Simulation summary

Cl on C's site next to N on C's site in 4H-SiC (space group P63mc) (4H polytype, charge -1, spin 1/2, on the hexagonal site of C and the hexagonal site of C, about C1 symmetry, nucleus: Si with 4 C at 1.88 to 1.90 Å, 2.68 Å from the atom with the most spin) was studied in PBEsol on HSE06 geometries, where its net spin on the atom (in its Voronoi cell) equals 0.055 electrons.